## monoclinic LaAsP$_{4}$ [P2$_{1}$/m]
r²SCAN + spin-orbit coupling results
magnitude of the valence-band spin splitting: 0.00 meV
spin-splitting parameter α of the valence band: 0.00 eV Å
conduction-electron spin splitting: 0.00 meV
conduction-band spin-splitting coefficient α: 0.00 eV Å

## monoclinic TlBaVS$_{4}$ [P2$_{1}$/m]
r²SCAN + spin-orbit coupling results
magnitude of the valence-band spin splitting: 0.00 meV
spin-splitting parameter α of the valence band: 0.00 eV Å
conduction-electron spin splitting: 0.00 meV
conduction-band spin-splitting coefficient α: 0.00 eV Å

## monoclinic NaNbCl$_{6}$ [P2$_{1}$/c]
r²SCAN + spin-orbit coupling results
magnitude of the valence-band spin splitting: 0.00 meV
spin-splitting parameter α of the valence band: 0.00 eV Å
conduction-electron spin splitting: 0.00 meV
conduction-band spin-splitting coefficient α: 0.00 eV Å

## orthorhombic CdIn$_{2}$Cl$_{4}$ [Pbam]
r²SCAN + spin-orbit coupling results
magnitude of the valence-band spin splitting: 0.00 meV
spin-splitting parameter α of the valence band: 0.00 eV Å
conduction-electron spin splitting: 0.00 meV
conduction-band spin-splitting coefficient α: 0.00 eV Å

## triclinic C$_{16}$H$_{12}$Cl$_{2}$O$_{2}$S [P$\bar{1}$]
r²SCAN + spin-orbit coupling results
magnitude of the valence-band spin splitting: 0.00 meV
spin-splitting parameter α of the valence band: 0.00 eV Å
conduction-electron spin splitting: 0.00 meV
conduction-band spin-splitting coefficient α: 0.00 eV Å

## tetragonal RbTl$_{2}$I$_{3}$ [I4/mmm]
r²SCAN + spin-orbit coupling results
magnitude of the valence-band spin splitting: 0.00 meV
spin-splitting parameter α of the valence band: 0.00 eV Å
conduction-electron spin splitting: 0.00 meV
conduction-band spin-splitting coefficient α: 0.00 eV Å

## CaC2O2N2 [R3c]
r²SCAN + spin-orbit coupling results
magnitude of the valence-band spin splitting: 0.00 meV
conduction-electron spin splitting: 0.00 meV

## orthorhombic Na$_{2}$LiZnBr$_{5}$ [Cmc2$_{1}$]
r²SCAN + spin-orbit coupling results
magnitude of the valence-band spin splitting: 0.00 meV
conduction-electron spin splitting: 0.00 meV
conduction-band spin-splitting coefficient α: 0.10 eV Å

## tetragonal NaAcCr$_{2}$O$_{8}$ [I$\bar{4}$m2]
r²SCAN + spin-orbit coupling results
magnitude of the valence-band spin splitting: 0.00 meV
conduction-electron spin splitting: 0.00 meV

## Na6PtAs2 [R-3m]
r²SCAN + spin-orbit coupling results
magnitude of the valence-band spin splitting: 0.00 meV
spin-splitting parameter α of the valence band: 0.00 eV Å
conduction-electron spin splitting: 0.00 meV
conduction-band spin-splitting coefficient α: 0.00 eV Å

## triclinic C$_{25}$H$_{20}$N$_{2}$O$_{8}$ [P1]
r²SCAN + spin-orbit coupling results
magnitude of the valence-band spin splitting: 0.00 meV
conduction-electron spin splitting: 0.00 meV

## monoclinic SrPbSn$_{2}$Br$_{8}$ [P2/m]
r²SCAN + spin-orbit coupling results
magnitude of the valence-band spin splitting: 0.00 meV
spin-splitting parameter α of the valence band: 0.00 eV Å
conduction-electron spin splitting: 0.00 meV
conduction-band spin-splitting coefficient α: 0.00 eV Å

## BaAg2GeS4 [I222]
r²SCAN + spin-orbit coupling results
magnitude of the valence-band spin splitting: 0.00 meV
spin-splitting parameter α of the valence band: 0.06 eV Å
conduction-electron spin splitting: 0.00 meV

## orthorhombic CsMoO$_{2}$Cl$_{3}$ [Imma]
r²SCAN + spin-orbit coupling results
magnitude of the valence-band spin splitting: 0.00 meV
spin-splitting parameter α of the valence band: 0.00 eV Å
conduction-electron spin splitting: 0.00 meV
conduction-band spin-splitting coefficient α: 0.00 eV Å

## Bi(SeO3)Cl [P212121]
r²SCAN + spin-orbit coupling results
magnitude of the valence-band spin splitting: 0.00 meV
conduction-electron spin splitting: 120 meV

## BaYb(CN2)Cl2 [Cm]
r²SCAN + spin-orbit coupling results
magnitude of the valence-band spin splitting: 14 meV
conduction-electron spin splitting: 0.00 meV

## rhombohedral RbNaB$_{2}$Br$_{8}$ [R$\bar{3}$]
r²SCAN + spin-orbit coupling results
magnitude of the valence-band spin splitting: 0.00 meV
spin-splitting parameter α of the valence band: 0.00 eV Å
conduction-electron spin splitting: 0.00 meV
conduction-band spin-splitting coefficient α: 0.00 eV Å

## triclinic RbH$_{3}$As$_{4}$O$_{12}$ [P1]
r²SCAN + spin-orbit coupling results
magnitude of the valence-band spin splitting: 0.00 meV
conduction-electron spin splitting: 0.00 meV

## LiRaPO4 [P31c]
r²SCAN + spin-orbit coupling results
magnitude of the valence-band spin splitting: 0.00 meV
conduction-electron spin splitting: 1 meV
conduction-band spin-splitting coefficient α: 0.07 eV Å

## orthorhombic KGeH$_{3}$ [Pnma]
r²SCAN + spin-orbit coupling results
magnitude of the valence-band spin splitting: 0.00 meV
spin-splitting parameter α of the valence band: 0.00 eV Å
conduction-electron spin splitting: 0.00 meV
conduction-band spin-splitting coefficient α: 0.00 eV Å

## C4H12N18O4Zn [P21/c]
r²SCAN + spin-orbit coupling results
magnitude of the valence-band spin splitting: 0.00 meV
spin-splitting parameter α of the valence band: 0.00 eV Å
conduction-electron spin splitting: 0.00 meV
conduction-band spin-splitting coefficient α: 0.00 eV Å

## beta-AgVO$_{3}$ [C2/m]
r²SCAN + spin-orbit coupling results
magnitude of the valence-band spin splitting: 0.00 meV
spin-splitting parameter α of the valence band: 0.00 eV Å
conduction-electron spin splitting: 0.00 meV
conduction-band spin-splitting coefficient α: 0.00 eV Å

## tetragonal BaPd$_{2}$O$_{3}$ [I4$_{1}$/amd]
r²SCAN + spin-orbit coupling results
magnitude of the valence-band spin splitting: 0.00 meV
spin-splitting parameter α of the valence band: 0.00 eV Å
conduction-electron spin splitting: 0.00 meV
conduction-band spin-splitting coefficient α: 0.00 eV Å

## orthorhombic Mg$_{2}$InPN$_{4}$ [Pmn2$_{1}$]
r²SCAN + spin-orbit coupling results
magnitude of the valence-band spin splitting: 0.00 meV
conduction-electron spin splitting: 0.00 meV